{"compound": "W(110)/a-Al2O3/W(110) stack with 6.2 extra O atoms per nm²", "system": "Al atom (bonded to 5 O at 1.81 to 1.94 Å; 2.3 Å from the defect's centre; 3.4 Å into the amorphous Al2O3 from the electrode's outer plane) at an O vacancy (3.8 Å into the amorphous Al2O3 from the electrode's outer plane) in a stack", "method": "LAK ΔSCF on r²SCAN geometries", "remark": "atoms' shifts narrowly missed their lab check; one small model of the interface; the stack has a lower, rebuilt form; includes a wider rearrangement of the stack; a lower structure may be missing; a final state screened by an electron from the metal, up to 1 eV under the poorly screened one; the frozen core made Al's shifts 12% off in test molecules", "Al 2p core-level shift relative to the same atom in the defect-free structure [eV]": 0.45}
{"compound": "cubic metallic rhodium (Rh)", "space_group": "Fm-3m", "system": "random distribution of Ta on the Rh sublattice, defect-to-lattice-site ratio 5.8:100", "method": "r²SCAN on PBEsol geometries", "density of states at the Fermi level [states/(eV atom)]": 1.1}
{"compound": "In-Zn-O in the amorphous phase (In:Zn at. ratio 1:2)", "system": "O atom (bonded to 1 In and 2 Zn; to 1 In and 3 Zn without the defect; 3.88 Å from the defect) at interstitial H (charge +1; as a hydroxyl; nearest metals Zn at 2.4 Å, Zn at 2.5 Å, Zn at 2.5 Å, In at 2.6 Å and Zn at 2.6 Å)", "method": "HSE06 on r²SCAN geometries", "remark": "such values missed their lab check; a learned potential made the glass", "¹⁷O quadrupolar coupling constant C_Q [MHz]": 3.99}
{"compound": "(2×2)-O_hcp/Ru(0001) at θ_O = 0.25", "system": "surface Ru atom (bonded to 9 Ru, and to Si of the adsorbate; 1.2 Å below the adsorbate-free surface's top heavy atom) beside reacted SiMeCl3 (split into CH3ClSi (on O and Ru) and 2 × Cl (on Ru)), adsorbed at an areal density of 0.99/nm²", "method": "PBEsol ΔSCF on r²SCAN+rVV10 geometries", "remark": "its lab check passed, but had no case like this; other products may be lower", "EB(Ru 3d5/2) (EF = 0, calibrated to one experimental line) [eV]": 279.66, "Ru 3d5/2 core-level shift with respect to the substrate line [eV]": -0.33}
{"compound": "4H-SiC", "space_group": "P63mc", "system": "As on Si's site next to vanadium (V, which isn't a vacancy) on Si's site, 4H polytype, charge +1, spin 1/2, on the hexagonal site of Si and the quasi-cubic site of Si, about Cs symmetry, nucleus: Si with 4 C at 1.87 to 1.89 Å, 3.11 Å from the atom with the most spin, mean of 2 alike", "method": "HSE06 hybrid DFT", "remark": "the isotropic part lacks core polarization", "smallest-magnitude principal value of the ²⁹Si hyperfine tensor [MHz]": -9.30, "middle principal silicon-29 HFC value by magnitude [MHz]": -9.86, "largest-magnitude principal value of the ²⁹Si hyperfine tensor [MHz]": -11.9}
{"compound": "MgCp2 adsorbed on GaN(0001), with NH2 on three in four of the top Ga atoms and NH3 on the rest", "system": "coverage 0.95 per nm², intact", "method": "RPBE-D3//r²SCAN+rVV10", "remark": "not checked against measurements; the slab has an unscreened polarization field", "ΔE_ads (negative means binding) [eV]": -0.50}
{"compound": "Hf0.5Zr0.5O2 on SiO2 (both amorphous)", "system": "Zr atom (bonded to 1 H at 1.94 Å and 6 O at 2.13 to 2.67 Å; bonded to the added H; 5.5 Å into the amorphous Hf0.5Zr0.5O2 from the interface) at interstitial H (charge -2; spin moment 1 μB; 4.5 Å into the amorphous Hf0.5Zr0.5O2 from the interface) in a stack", "method": "PBEsol ΔSCF on HSE06 geometries", "remark": "atoms' shifts narrowly missed their lab check; one small model of the interface; the mean of any spin-split line; includes a wider rearrangement of the stack", "Zr 3d core-level shift relative to the same atom in the defect-free structure [eV]": -1.33}
{"compound": "cubic elemental iron (Fe)", "space_group": "Im-3m", "system": "vacancy-trapped chlorine, ferromagnetic phase exposed to Cl2 at 1 bar, equilibrated vacancy population, in the absence of compound formation", "method": "PBEsol on rescaled RPBE geometries", "remark": "not checked against measurements", "log10 of the chlorine solubility (atoms per host atom) at 100 °C": -34.3, "log10 of the chlorine solubility (atoms per host atom) at 400 °C": -20.1, "log10 of the chlorine solubility (atoms per host atom) at 800 °C": -13.5}